{"formula": "O/Ir(111) at θ = 1/4 ML, fcc hollow sites, (2×2)", "case": "band of the bend of CH bonded to two C and Ru (mixed with the skeletal bend at CH bonded to two C and Ru; the 6th highest in wavenumber of 6 such; 5 modes per cell) at the reacting site after the step RuCp2 → Ru(C5H5)* + C5H5*, lateral cell size 1.0 nm²", "xc": "r²SCAN+rVV10", "remark": "such values missed their lab check in r2SCAN+rVV10; the product may have lower forms", "harmonic wave number of the lowest-energy mode in the band [cm^-1]": 811, "ω_harm (highest mode of the band) [cm^-1]": 849}
{"formula": "a-InGaZnO (In:Ga:Zn = 2:3:1)", "case": "Zn atom (with a share of the trapped electrons; neighbours O at 1.95, 1.96 and 2.34 Å; nearest metal In at 2.53 Å; 0.93 Å from the defect) at an O vacancy with one H 2.9 Å away (charge -1; as H on metal; the missing O was bonded to 2 In and 2 Ga; the metals nearest to the vacant site are Zn at 0.9 Å, In at 2.2 Å, In at 2.4 Å, Ga at 2.6 Å and Zn at 3.4 Å)", "xc": "r2SCAN meta-GGA", "remark": "not checked against measurements; a learned potential made the glass; metals trap two of the electrons, and in HSE06 such forms are almost never as stable as charge +1; without the cell's charged background, about 0.2 eV higher per unit of positive charge; with the core hole its sign may differ", "initial-state Zn 1s core-level binding energy shift relative to the Zn average in the defect-free film [eV]": 1.09, "Zn 1s BE shift (initial state only, same atom, defective minus pristine) [eV]": 0.94}
{"formula": "amorphous SiO2 with 4.1 OH per nm²", "case": "etch step (*O)2SiF2 + HCl(g) + H2O(g) → (*O)SiClF2 + *OH + H2O(g) (HCl breaking the Si-O back bond, with H2O as the proton's relay; once the site has reacted with 1 HF), at a site where one Si atom starts bonded to F at 1.57, F at 1.58, O at 1.59, O at 1.61 Å, 1.45 nm² cell", "xc": "r²SCAN+rVV10", "remark": "not checked against measurements; a proton is already shared or passed in the adsorbed state; one patch of a glass that a learned potential made; one site of one small amorphous model; the surface is metastable, as it has a lower form", "E_coads of both molecules before reaction (negative if bound) [eV]": -1.24}
{"formula": "Mo1 P1", "sg": "P-6m2, #187", "case": "Na in solid solution, rich limits from the elemental reference phases or the onset of spontaneous vacancy formation, neglecting secondary compound phases", "xc": "RPBE on r²SCAN geometries", "remark": "not checked against measurements", "equilibrium interstitial diffusion activation energy Q in the Mo-rich limit, measured from its lowest-energy site [eV]": 5.72, "equilibrium interstitial diffusion activation energy Q in the P-rich limit, measured from its lowest-energy site [eV]": 6.97}
{"formula": "amorphous In-Ga-O with In:Ga = 1:1", "case": "Ga atom (bonded to 5 O; 3.10 Å from the defect) at interstitial H (charge -1; as a hydroxyl; nearest metals Ga at 2.4 Å, In at 2.7 Å, In at 2.8 Å, Ga at 3.0 Å and Ga at 3.1 Å)", "xc": "r2SCAN meta-GGA", "remark": "not checked against measurements; a learned potential made the glass; it may ionize in a larger cell; metals trap two of the electrons, and in HSE06 such forms are almost never as stable as charge +1; without the cell's charged background, about 0.2 eV higher per unit of positive charge; with the core hole its sign may differ", "initial-state Ga 1s core-level binding energy shift relative to the Ga average in the defect-free film [eV]": 0.61, "Ga 1s BE shift (initial state only, same atom, defective minus pristine) [eV]": 0.00}
{"formula": "otherwise hydrogen-covered silicon (110) face", "case": "band of the Si-H stretch of SiH bonded to three Si (4 modes per cell) at the reacting site after the step SiCl4(g) → SiCl3* + Cl* (at two bonded surface atoms (bare Si and bare Si)), lateral cell size 1.3 nm²", "xc": "r²SCAN+rVV10", "remark": "the product may have lower forms", "harmonic wave number of the lowest-energy mode in the band [cm^-1]": 2180, "ω_harm (highest mode of the band) [cm^-1]": 2215}
{"formula": "m-HfO2", "case": "N–Zr defect pair (N(O)–Zr(Hf)), charge +2, spin 1/2, on the O site with 3 Hf at a mean 2.08 Å, about C1 symmetry, nucleus: O with 1 Zr at 2.07 Å and 2 Hf at 2.08 to 2.15 Å, 2.62 Å from the atom with the most spin", "xc": "HSE06 hybrid DFT", "atomic p spin population ρ_p (PAW sphere) [electrons]": 0.025}
{"formula": "Ni-doped Ru(10-11) (one substitutional dopant, site 0.3 Å below the surface)", "xc": "rev-vdW-DF2", "remark": "this method missed its lab check on pure metals", "E_f(Ni_Ru) referenced to solid Ru and FM bulk Ni [eV]": -0.19, "solute segregation energy (zero at the corresponding site 4.4 Å deep, negative where this site is more stable) [eV]": -0.57}
{"formula": "amorphous Ga-Zn-O with Ga:Zn = 1:5", "case": "O atom (bonded to 4 Zn; 3.32 Å from the defect) at an O vacancy (charge +2; the missing O was bonded to 1 Ga and 3 Zn; nearest metals Zn at 1.8 Å, Zn at 2.1 Å, Zn at 2.3 Å, Ga at 2.5 Å and Zn at 3.2 Å)", "xc": "HSE06 on r²SCAN geometries", "remark": "such values missed their lab check; a learned potential made the glass", "¹⁷O QCC (C_Q) [MHz]": -1.67}
{"formula": "CH3(ads) on (Al,Rh)-terminated RhAl(110) with Al(CH3)(ads) already present at 5.9 nm⁻²", "case": "simulation cell of 1.01 nm² in the surface plane", "xc": "optB88-vdW//rev-vdW-DF2", "remark": "the same calculation in rev-vdW-DF2 missed its lab check on clean surfaces; the layer rearranges into a higher form than its reference, and a lower one may exist", "energy of adsorption (negative = exothermic) [eV]": -1.17, "ΔE_ads relative to the clean surface (positive = weaker adsorption) [eV]": 0.66}
{"formula": "gaseous W(CO)5(CNMe)", "case": "name: pentacarbonyl(methyl isocyanide)tungsten", "xc": "B2GP-PLYP-D3(BJ)//ωB97X-D3(BJ)", "remark": "not checked against measurements", "AEA to a weakly bound anionic complex of fragments [eV]": 0.21, "vertical detachment energy (VDE) of the anion as a loosely bound fragment complex [eV]": 2.68}
{"formula": "Ni", "sg": "Fm-3m, #225", "case": "suspended 0.73 nm diameter [100]-oriented nanowire, 14 atoms per period", "xc": "RPBE on rescaled PBEsol geometries", "remark": "this method missed its lab check on elements' work functions", "work function [eV]": 4.24}
{"formula": "Al(CH3)2* on Al-terminated RuAl(100) precovered by CH3* at 6.5 nm⁻²", "case": "simulation cell of 1.07 nm² in the surface plane", "xc": "rev-vdW-DF2", "remark": "the layer rearranges into a higher form than its reference, and a lower one may exist; an adsorbed state may be short-lived", "closest Al(ads)–Ru(surf) contact [Å]": 2.50, "shortest bond from adsorbate Al to surface Al [Å]": 2.57, "closest C(ads)–Al(surf) contact [Å]": 2.24, "r_max(Al–C), adsorbate-internal bonds [Å]": 2.09, "C–H bond length in the adsorbate [Å]": 1.10}
{"formula": "the reaction TaH3(NH3)Cp2* → TaH2(NH3)Cp2* + H* on N-terminated ε-TaN(10-11)", "xc": "r²SCAN+rVV10//rev-vdW-DF2", "remark": "the same calculation in rev-vdW-DF2 missed its lab check; an adsorbate's ring lies on the surface, and has nearly left its metal; a lower path, on which other bonds change too, may exist", "transition-state energy relative to the adsorbed reactant [eV]": 0.47}
{"formula": "Al1 C1 V2", "sg": "P63/mmc, #194", "case": "interstitial W (W(i)) diffusion", "xc": "r2SCAN meta-GGA", "remark": "a structure wasn't relaxed in its final electronic state", "magnetic moment of W in the lowest-energy state [Bohr magnetons]": 0, "ground-state relaxation volume [Å^3]": 17.6, "nearest tungsten-aluminum separation in the lowest-energy state [Å]": 2.57, "nearest tungsten-vanadium separation in the lowest-energy state [Å]": 2.72}
{"formula": "bare β-Si3N4 (0001) surface", "case": "C atom (bonded to 3 H and C; one of 9 alike) of intact adsorbed Ta(NtBu)(NEt2)3, adsorbed at a surface density of 0.67 × 10¹⁴ per cm²", "xc": "HSE06 ΔSCF on r²SCAN+rVV10 geometries", "remark": "not checked against measurements; the surface is metastable, as it has a lower form", "core-level C 1s binding-energy shift (relative to C bonded to 3 H and C in gaseous Ta(NtBu)(NEt2)3, a mean over 9 such atoms) [eV]": 0.75}
{"formula": "antiferrodistortive SrTiO3", "case": "substitutional Au on the Ti site, net spin moment: 0 μB for charge +1, 1 μB for charge 0", "xc": "DD-r²SCAN", "remark": "one charge is never the lowest (negative U); depends on the cell's size; may include a distortion of the host itself", "mass-weighted atomic displacement between the relaxed +1 and 0 charge states [amu^½ Å]": 2.93, "max. atomic displacement, +1/0 [Å]": 0.24}
{"formula": "W deposition on an W(110) substrate by thermal ALD with sequential exposures to WCl5 and then (CH3)2NNH2", "case": "doses: 10 Pa for 2 s then 100 Pa for 10 s, with 5 s purges", "xc": "a mean-field microkinetic model on r²SCAN+rVV10//rev-vdW-DF2 (worse than guessing on published processes)", "remark": "this model missed its lab check; saturation is unsure, as dense layers rebuild the surface; no growth of W, with solid WCl2 favoured; that may be false, as this functional puts deposition too far uphill", "net per-cycle W growth at 300 °C [atoms/nm²]": 0.00}
{"formula": "Ag substituting for Al at the (211) twin boundary in θ-CuAl2", "case": "1.36 solute atoms per nm²", "xc": "r2SCAN meta-GGA", "remark": "not checked against measurements; may include another fault beside the boundary", "energy of segregation from the same kind of site in bulk CuAl2 to the most stable site (negative if bound) [eV]": -0.38}
{"formula": "adsorbate-free Cu(111)", "case": "Co atom (bonded to 5 C, and to Cu of the surface; one of 2 alike) of intact adsorbed Co2(CO)8, adsorbed at a surface density of 1.14 × 10¹⁴ per cm²", "xc": "PBEsol ΔSCF on r²SCAN+rVV10 geometries", "remark": "not checked against measurements; at best metastable, as a reacted form is lower; less sure for a transition metal in a compound", "work-function-corrected Co 2p3/2 BE shift (adsorbate-free surface Φ added) relative to Co bonded to 5 C and Co in gas-phase Co2(CO)8 [eV]": -2.71}
{"formula": "zincblende GeSi", "case": "substitutional Ta on the Si site", "xc": "r²SCAN with HSE06 band edges", "zero-phonon line energy E_ZPL for capture of a hole by the defect with charge -1 [eV]": 0.67, "Franck–Condon relaxation energy on hole trapping by the -1 charge state [eV]": 0.08, "emission linewidth at 300 K for hole capture by the -1 charge state [eV]": 0.15}
{"formula": "monoclinic ZrO2", "sg": "P21/c, #14", "case": "Ga–N defect pair (Ga(Zr)–N(O)), charge -1, spin 1/2, on the O site with 3 Zr at a mean 2.09 Å, about C1 symmetry, nucleus: O with 4 Zr at 2.13 to 2.30 Å, 3.06 Å from the atom with the most spin", "xc": "PBEsol on HSE06 geometries", "remark": "this charge is never the stable one", "isotropic part of the ¹⁷O hyperfine tensor [MHz]": -3.75, "¹⁷O dipolar hyperfine coupling T (A∥ = a_iso + 2T) [MHz]": -2.24, "¹⁷O nuclear quadrupole coupling e²Qq/h [MHz]": -0.75, "atomic spin population (Voronoi partitioning) [electrons]": 0.014}
{"formula": "bare Rh(111) substrate", "case": "ordered monolayer of the amine C6H7N (R-NH2 → RNH2*, R = phenyl)", "xc": "optB88-vdW on rev-vdW-DF2 geometries", "remark": "not checked against measurements; a small difference, which magnifies errors; at one density or more, not every molecule is bonded to the surface", "grafting energy per additional molecule between grafting densities of 4.02 and 4.60 nm⁻² (negative = favourable) [eV]": -1.0}
{"formula": "Si2Cl6* → SiCl2SiCl3* + Cl* on Ni/Si-terminated NiSi(111) with 0.6 iPr-dad per nm²", "case": "1.54 nm² cell, iPr-dad: 1,4-diisopropyl-1,4-diazabutadiene", "xc": "harmonic transition-state theory on rev-vdW-DF2", "remark": "this method missed its lab check on clean surfaces' barriers; may be too fast, as any rise to the separated fragments isn't counted", "log10 k_fwd (s⁻¹) at 200 °C": 6.9, "log10 k_fwd (s⁻¹) at 300 °C": 7.9, "log10 k_fwd (s⁻¹) at 400 °C": 8.6, "log10 of the reactive uptake coefficient at 300 °C, excluding site blocking by the layer": -3.7}
{"formula": "the gas-phase ligand exchange AlF3 + SnCl4 → AlClF2 + SnCl3F", "xc": "ωB97X-D3(BJ)", "Al-Cl distance (new bond, first product) [Å]": 2.06, "Mayer bond order of the new Al-Cl bond in the first product": 1.27, "Hirshfeld charge of Al in the first product [e]": 0.75, "d(Sn–F) of the new bond in the second product [Å]": 1.89, "MBO(Sn–F) for the new bond in the second product": 0.87, "charge on the tin centre in the second product by Hirshfeld partitioning [e]": 0.65}
{"formula": "vacuum-separated HfO2 (001) slab containing 6 cation layers and constructed from the monoclinic structure (space group P21/c)", "case": "p(2×1), clean surfaces, 2 substitutional Sm at Hf sites with 1 O vacancy per 53 Å² cell, dopants in the surface cation layer", "xc": "one-shot HSE06 on r²SCAN+rVV10 orbitals and geometries", "remark": "not checked against measurements; includes a lasting rearrangement of the host; the k-mesh can miss a band edge; 4f levels left out", "ionisation energy I for the face near the dopant sites [eV]": 6.78, "ionization energy (IE) on the side opposite the dopants [eV]": 8.16, "E_EA at the dopant-side face [eV]": 1.80, "electron affinity E_ea of the film face away from the dopants [eV]": 3.18, "calculated bandgap energy (counting any surface states) [eV]": 5.0}
{"formula": "reaction TiCpCl3* → TiCl3* + (Cp)* on Si-terminated C54-TiSi2(111) precovered with 3.3 (Cp) per nm²", "case": "simulation cell of 1.82 nm² in the surface plane", "xc": "RPBE//rev-vdW-DF2", "remark": "only an estimate, as no saddle converged; the reactant is unbound in this method, so this means little", "transition-state energy relative to the adsorbed reactant [eV]": 2.82}
{"formula": "rocksalt MgO", "case": "interstitial Mn, in the lowest-energy configuration along its migration path", "xc": "HSE06 hybrid DFT", "remark": "a rival form or path lies close; not checked against measurements", "relaxation volume ΔV_rel of the +2 charge state, Fermi energy at the valence band edge [Å^3]": 27.6, "trace of the relaxation volume tensor for q = +2, E_F at the CBM [Å^3]": 48.3}
{"formula": "clean InAs(111)B-(2×2) surface", "case": "reaction GaCl3(g) → GaCl2* + Cl* (dissociative adsorption) at two atoms of one trimer (bare As and bare As), 1.92 nm² slab cell", "xc": "rev-vdW-DF2//r²SCAN+rVV10", "remark": "not checked against measurements", "pre-reaction adsorption energy, negative when bound [eV]": -0.90, "reaction energy ΔE, separated reactants → product [eV]": -0.43}
{"formula": "Mg1 Se8 Zn7", "sg": "F-43m, #216", "case": "substitutional Bi on the Se site, ordered alloy, 16e Wyckoff site, 4-fold Zn coordination, average bond length 2.47 Å", "xc": "HSE06 hybrid DFT", "remark": "a charge may not be stable; not checked against measurements", "q_max (stable charge states) [e]": 2}
{"formula": "amorphous phase of GeO2", "case": "one H2O molecule", "xc": "rev-vdW-DF2 on r²SCAN+rVV10 geometries", "remark": "not checked against measurements; a learned potential made the glass; in some cells what the saddle joins is unconfirmed, or one of the path's saddles is unconfirmed, so the barrier may be too low, or a lower path may be missing, or the gas only turns or shifts at the saddle", "median permeation barrier over 5 cells (highest point on the lowest-barrier path through the glass, relative to the free gas) [eV]": 0.00, "median E_a for diffusion (highest transition state on the easiest route through the glass vs. the most stable site, n = 5 cells) [eV]": 0.78}
{"formula": "monoclinic Ga2O3", "case": "S–vacancy defect pair (S(O)–v(O)), on O bonded to 3 Ga at 1.91 Å on average and O bonded to 3 Ga at 1.87 Å on average, magnetization 1 μB per cell at charge +1 and 0 μB per cell at charge 0, not the lowest-energy form at charge +1", "xc": "DD-r²SCAN", "remark": "one charge is never the lowest (negative U); the host also self-traps holes; such values missed their lab check", "vertical emission energy for radiative capture of a hole by the defect in charge state 0 [eV]": 1.57, "vertical optical transition energy for hole ionization at q = +1 [eV]": 4.15}